Calculated properties

| Compound | System | Method | Remark | Average cation–anion–cation bond angle between linked octahedra [deg] | max. cell-angle deviation from 90° [deg] |
|---|---|---|---|---|---|
| CaTiO3 (perovskite, 8 f.u.) with Nb-for-Ti substitution (×2) and Ca vacancy (×1) | most stable configuration found, fully relaxed, P1 symmetry, pseudocubic a ≤ b ≤ c | DFT (PBEsol) | not checked against measurements; the perovskite cell's tilts and polarity may come from its cation order | 153.8 | 1.2 |